First-principles data

* Mg3SbN in Pm-3m: DFT-HSE06 hole Fermi surface complexity factor (HSE06) 2.1, m_h* in the lightest direction (HSE06) 0.34 m_e, HSE06 hole effective mass along the heaviest direction 0.34 m_e, min[E_VB1(k) − E_VB2(k)] for the top two valence bands near the VBM (HSE06) 0.00 eV, assured hole Fermi surface complexity factor (HSE06) 2.1, assured hole density-of-states effective mass (HSE06) 0.56 m_e
* Zn2HgSe3 in Cc, monoclinic: DFT-HSE06 hole Fermi surface complexity factor (HSE06) 1.3, m_h* in the lightest direction (HSE06) 0.52 m_e, HSE06 hole effective mass along the heaviest direction 0.78 m_e, min[E_VB1(k) − E_VB2(k)] for the top two valence bands near the VBM (HSE06) 0.03 eV, assured hole Fermi surface complexity factor (HSE06) 1.3, assured hole density-of-states effective mass (HSE06) 0.74 m_e
* hexagonal InGaO3 in P63/mmc: DFT-HSE06 hole Fermi surface complexity factor (HSE06) 5.0, m_h* in the lightest direction (HSE06) 1.51 m_e, HSE06 hole effective mass along the heaviest direction 3.97 m_e, min[E_VB1(k) − E_VB2(k)] for the top two valence bands near the VBM (HSE06) 0.02 eV, assured hole Fermi surface complexity factor (HSE06) 5.0, assured hole density-of-states effective mass (HSE06) 7.53 m_e
* Mg2SrAs2 in P-3m1, trigonal: DFT-HSE06 hole Fermi surface complexity factor (HSE06) 1.6, m_h* in the lightest direction (HSE06) 0.58 m_e, HSE06 hole effective mass along the heaviest direction 0.61 m_e, min[E_VB1(k) − E_VB2(k)] for the top two valence bands near the VBM (HSE06) 0.01 eV, assured hole Fermi surface complexity factor (HSE06) 1.6, assured hole density-of-states effective mass (HSE06) 0.81 m_e
* CuN3 (cuprous azide) in I4_1/amd, tetragonal: DFT-HSE06 hole Fermi surface complexity factor (HSE06) 2.1, m_h* in the lightest direction (HSE06) 0.49 m_e, HSE06 hole effective mass along the heaviest direction 1.13 m_e, min[E_VB1(k) − E_VB2(k)] for the top two valence bands near the VBM (HSE06) 0.00 eV, assured hole Fermi surface complexity factor (HSE06) 2.1, assured hole density-of-states effective mass (HSE06) 1.29 m_e
* MgAg2SiTe4 in I-42m, tetragonal: DFT-HSE06 hole Fermi surface complexity factor (HSE06) 0.7, m_h* in the lightest direction (HSE06) 0.45 m_e, HSE06 hole effective mass along the heaviest direction 0.60 m_e, min[E_VB1(k) − E_VB2(k)] for the top two valence bands near the VBM (HSE06) 0.11 eV, assured hole Fermi surface complexity factor (HSE06) 0.7, assured hole density-of-states effective mass (HSE06) 0.40 m_e
* Zn4HgSe5 in I-4, tetragonal: DFT-HSE06 hole Fermi surface complexity factor (HSE06) 1.9, m_h* in the lightest direction (HSE06) 0.63 m_e, HSE06 hole effective mass along the heaviest direction 0.64 m_e, min[E_VB1(k) − E_VB2(k)] for the top two valence bands near the VBM (HSE06) 0.00 eV, assured hole Fermi surface complexity factor (HSE06) 1.9, assured hole density-of-states effective mass (HSE06) 0.97 m_e
* chalcopyrite CdSnP2 in I-42d: DFT-HSE06 hole Fermi surface complexity factor (HSE06) 1.0, m_h* in the lightest direction (HSE06) 0.34 m_e, HSE06 hole effective mass along the heaviest direction 0.51 m_e, min[E_VB1(k) − E_VB2(k)] for the top two valence bands near the VBM (HSE06) 0.06 eV, assured hole Fermi surface complexity factor (HSE06) 1.0, assured hole density-of-states effective mass (HSE06) 0.43 m_e
* Cd2GeSiAs4 in I-4, tetragonal: DFT-HSE06 hole Fermi surface complexity factor (HSE06) 1.1, m_h* in the lightest direction (HSE06) 0.16 m_e, HSE06 hole effective mass along the heaviest direction 0.42 m_e, min[E_VB1(k) − E_VB2(k)] for the top two valence bands near the VBM (HSE06) 0.18 eV, assured hole Fermi surface complexity factor (HSE06) 1.1, assured hole density-of-states effective mass (HSE06) 0.29 m_e
* CdBa2Se3 in Pnma, orthorhombic: DFT-HSE06 hole Fermi surface complexity factor (HSE06) 0.9, m_h* in the lightest direction (HSE06) 0.59 m_e, HSE06 hole effective mass along the heaviest direction 2.09 m_e, min[E_VB1(k) − E_VB2(k)] for the top two valence bands near the VBM (HSE06) 0.10 eV, assured hole Fermi surface complexity factor (HSE06) 0.9, assured hole density-of-states effective mass (HSE06) 0.87 m_e
* AgAl3As2Te2 in P-4m2: DFT-HSE06 hole Fermi surface complexity factor (HSE06) 2.2, m_h* in the lightest direction (HSE06) 0.48 m_e, HSE06 hole effective mass along the heaviest direction 3.17 m_e, min[E_VB1(k) − E_VB2(k)] for the top two valence bands near the VBM (HSE06) 0.13 eV, assured hole Fermi surface complexity factor (HSE06) 0.9, assured hole density-of-states effective mass (HSE06) 0.58 m_e
* BeGeAs2 in I-42d: DFT-HSE06 hole Fermi surface complexity factor (HSE06) 1.3, m_h* in the lightest direction (HSE06) 0.33 m_e, HSE06 hole effective mass along the heaviest direction 0.36 m_e, min[E_VB1(k) − E_VB2(k)] for the top two valence bands near the VBM (HSE06) 0.03 eV, assured hole Fermi surface complexity factor (HSE06) 1.3, assured hole density-of-states effective mass (HSE06) 0.42 m_e
* Cu2ZnSiS4 (CZSiS) in Pc, monoclinic: DFT-HSE06 hole Fermi surface complexity factor (HSE06) 1.3, m_h* in the lightest direction (HSE06) 1.19 m_e, HSE06 hole effective mass along the heaviest direction 1.82 m_e, min[E_VB1(k) − E_VB2(k)] for the top two valence bands near the VBM (HSE06) 0.02 eV, assured hole Fermi surface complexity factor (HSE06) 1.2, assured hole density-of-states effective mass (HSE06) 1.39 m_e
* BeZn3S4 in I-42m, tetragonal: DFT-HSE06 hole Fermi surface complexity factor (HSE06) 1.5, m_h* in the lightest direction (HSE06) 0.81 m_e, HSE06 hole effective mass along the heaviest direction 0.90 m_e, min[E_VB1(k) − E_VB2(k)] for the top two valence bands near the VBM (HSE06) 0.03 eV, assured hole Fermi surface complexity factor (HSE06) 1.5, assured hole density-of-states effective mass (HSE06) 1.09 m_e
* wurtzite BP in P63mc: DFT-HSE06 hole Fermi surface complexity factor (HSE06) 1.2, m_h* in the lightest direction (HSE06) 0.40 m_e, HSE06 hole effective mass along the heaviest direction 0.57 m_e, min[E_VB1(k) − E_VB2(k)] for the top two valence bands near the VBM (HSE06) 0.03 eV, assured hole Fermi surface complexity factor (HSE06) 1.2, assured hole density-of-states effective mass (HSE06) 0.50 m_e
* zinc-blende beryllium telluride: DFT-HSE06 hole Fermi surface complexity factor (HSE06) 2.2, m_h* in the lightest direction (HSE06) 0.39 m_e, HSE06 hole effective mass along the heaviest direction 0.39 m_e, min[E_VB1(k) − E_VB2(k)] for the top two valence bands near the VBM (HSE06) 0.00 eV, assured hole Fermi surface complexity factor (HSE06) 2.2, assured hole density-of-states effective mass (HSE06) 0.64 m_e
* BaGe2P2 in P4_2mc, tetragonal: DFT-HSE06 hole Fermi surface complexity factor (HSE06) 0.9, m_h* in the lightest direction (HSE06) 0.35 m_e, HSE06 hole effective mass along the heaviest direction 0.36 m_e, min[E_VB1(k) − E_VB2(k)] for the top two valence bands near the VBM (HSE06) 0.55 eV, assured hole Fermi surface complexity factor (HSE06) 0.9, assured hole density-of-states effective mass (HSE06) 0.33 m_e
* InHgPSe in R3m, rhombohedral: DFT-HSE06 hole Fermi surface complexity factor (HSE06) 1.0, m_h* in the lightest direction (HSE06) 0.31 m_e, HSE06 hole effective mass along the heaviest direction 1.11 m_e, min[E_VB1(k) − E_VB2(k)] for the top two valence bands near the VBM (HSE06) 0.11 eV, assured hole Fermi surface complexity factor (HSE06) 1.0, assured hole density-of-states effective mass (HSE06) 0.40 m_e
* CaAl2Si2-type Mg2BaAs2: DFT-HSE06 hole Fermi surface complexity factor (HSE06) 1.1, m_h* in the lightest direction (HSE06) 0.49 m_e, HSE06 hole effective mass along the heaviest direction 0.75 m_e, min[E_VB1(k) − E_VB2(k)] for the top two valence bands near the VBM (HSE06) 0.04 eV, assured hole Fermi surface complexity factor (HSE06) 1.1, assured hole density-of-states effective mass (HSE06) 0.60 m_e
* CuPrSrSe3 in Pnma, orthorhombic: DFT-HSE06 (remark: without spin-orbit coupling) hole Fermi surface complexity factor (HSE06) 2.1, m_h* in the lightest direction (HSE06) 0.94 m_e, HSE06 hole effective mass along the heaviest direction 1.79 m_e, min[E_VB1(k) − E_VB2(k)] for the top two valence bands near the VBM (HSE06) 0.00 eV, assured hole Fermi surface complexity factor (HSE06) 2.1, assured hole density-of-states effective mass (HSE06) 1.90 m_e
* Ag2BaGeS4 in I-42m, tetragonal: DFT-HSE06 hole Fermi surface complexity factor (HSE06) 1.0, m_h* in the lightest direction (HSE06) 0.50 m_e, HSE06 hole effective mass along the heaviest direction 0.83 m_e, min[E_VB1(k) − E_VB2(k)] for the top two valence bands near the VBM (HSE06) 1.34 eV, assured hole Fermi surface complexity factor (HSE06) 1.0, assured hole density-of-states effective mass (HSE06) 0.57 m_e
* InCu2BTe4 in I-4, tetragonal: DFT-HSE06 hole Fermi surface complexity factor (HSE06) 0.9, m_h* in the lightest direction (HSE06) 0.41 m_e, HSE06 hole effective mass along the heaviest direction 0.42 m_e, min[E_VB1(k) − E_VB2(k)] for the top two valence bands near the VBM (HSE06) 0.06 eV, assured hole Fermi surface complexity factor (HSE06) 0.9, assured hole density-of-states effective mass (HSE06) 0.38 m_e
* AlSiTe3 in P-31m: DFT-HSE06 hole Fermi surface complexity factor (HSE06) 3.0, m_h* in the lightest direction (HSE06) 0.25 m_e, HSE06 hole effective mass along the heaviest direction 21.46 m_e, min[E_VB1(k) − E_VB2(k)] for the top two valence bands near the VBM (HSE06) 0.23 eV, assured hole Fermi surface complexity factor (HSE06) 3.0, assured hole density-of-states effective mass (HSE06) 0.77 m_e
* stannite CdCu2SiTe4 in I-42m, tetragonal: DFT-HSE06 hole Fermi surface complexity factor (HSE06) 1.8, m_h* in the lightest direction (HSE06) 0.38 m_e, HSE06 hole effective mass along the heaviest direction 0.42 m_e, min[E_VB1(k) − E_VB2(k)] for the top two valence bands near the VBM (HSE06) 0.01 eV, assured hole Fermi surface complexity factor (HSE06) 1.8, assured hole density-of-states effective mass (HSE06) 0.60 m_e
* SnGe7Te8 in R3m, rhombohedral: DFT-HSE06 hole Fermi surface complexity factor (HSE06) 2.2, m_h* in the lightest direction (HSE06) 0.18 m_e, HSE06 hole effective mass along the heaviest direction 0.20 m_e, min[E_VB1(k) − E_VB2(k)] for the top two valence bands near the VBM (HSE06) 0.20 eV, assured hole Fermi surface complexity factor (HSE06) 0.9, assured hole density-of-states effective mass (HSE06) 0.15 m_e
* Be3SrO4 in P-62c, hexagonal: DFT-HSE06 hole Fermi surface complexity factor (HSE06) 1.5, m_h* in the lightest direction (HSE06) 1.07 m_e, HSE06 hole effective mass along the heaviest direction 3.12 m_e, min[E_VB1(k) − E_VB2(k)] for the top two valence bands near the VBM (HSE06) 0.02 eV, assured hole Fermi surface complexity factor (HSE06) 1.5, assured hole density-of-states effective mass (HSE06) 2.43 m_e
* Ba2ZnN2 in I4/mmm: DFT-HSE06 hole Fermi surface complexity factor (HSE06) 1.1, m_h* in the lightest direction (HSE06) 0.63 m_e, HSE06 hole effective mass along the heaviest direction 2.29 m_e, min[E_VB1(k) − E_VB2(k)] for the top two valence bands near the VBM (HSE06) 0.12 eV, assured hole Fermi surface complexity factor (HSE06) 1.1, assured hole density-of-states effective mass (HSE06) 0.88 m_e
* CdCu2SiSe4 in Pmn2_1, orthorhombic: DFT-HSE06 hole Fermi surface complexity factor (HSE06) 0.9, m_h* in the lightest direction (HSE06) 0.41 m_e, HSE06 hole effective mass along the heaviest direction 1.37 m_e, min[E_VB1(k) − E_VB2(k)] for the top two valence bands near the VBM (HSE06) 0.05 eV, assured hole Fermi surface complexity factor (HSE06) 0.9, assured hole density-of-states effective mass (HSE06) 0.70 m_e
* rock-salt BaTe in Fm-3m: DFT-HSE06 hole Fermi surface complexity factor (HSE06) 2.1, m_h* in the lightest direction (HSE06) 0.53 m_e, HSE06 hole effective mass along the heaviest direction 0.53 m_e, min[E_VB1(k) − E_VB2(k)] for the top two valence bands near the VBM (HSE06) 0.00 eV, assured hole Fermi surface complexity factor (HSE06) 2.1, assured hole density-of-states effective mass (HSE06) 0.86 m_e
* CaPo in Fm-3m: DFT-HSE06 hole Fermi surface complexity factor (HSE06) 1.6, m_h* in the lightest direction (HSE06) 0.35 m_e, HSE06 hole effective mass along the heaviest direction 0.35 m_e, min[E_VB1(k) − E_VB2(k)] for the top two valence bands near the VBM (HSE06) 0.00 eV, assured hole Fermi surface complexity factor (HSE06) 1.6, assured hole density-of-states effective mass (HSE06) 0.47 m_e
* AlGaSb2 in R3m, rhombohedral: DFT-HSE06 hole Fermi surface complexity factor (HSE06) 1.6, m_h* in the lightest direction (HSE06) 0.32 m_e, HSE06 hole effective mass along the heaviest direction 0.36 m_e, min[E_VB1(k) − E_VB2(k)] for the top two valence bands near the VBM (HSE06) 0.01 eV, assured hole Fermi surface complexity factor (HSE06) 1.6, assured hole density-of-states effective mass (HSE06) 0.46 m_e
* SnMgCu2Te4 in I-42m, tetragonal: DFT-HSE06 hole Fermi surface complexity factor (HSE06) 1.7, m_h* in the lightest direction (HSE06) 0.45 m_e, HSE06 hole effective mass along the heaviest direction 0.49 m_e, min[E_VB1(k) − E_VB2(k)] for the top two valence bands near the VBM (HSE06) 0.01 eV, assured hole Fermi surface complexity factor (HSE06) 1.7, assured hole density-of-states effective mass (HSE06) 0.67 m_e